We ran rVV10 on hexagonal ordered W₀.₇₅Mo₀.₂₅Se₂ (P6̄m2, no. 187) (in the unit cell of W₃MoS₈) and found that its elastic stiffness c13 is 53.48 GPa, its elastic stiffness c33 is 168.7 GPa, its elastic stiffness c44 is 43.18 GPa and its ν (Hill average) is 0.253.
When orthorhombic Li₃MnNa₂O₄ (Aea2, no. 41) is calculated with PBE+U, the largest atomic spin magnetic moment is 3.770 μB.
We ran PBE on orthorhombic CdNiPd₂ (Pmm2, no. 25) and found that its theoretical electronic band gap is 0.0 eV.
We ran PBE+D3(BJ) on ReSTe (P-6m2) (at 2 GPa) and found that its density of states within about 0.2 eV of the Fermi energy is 0.848 states/eV per atom.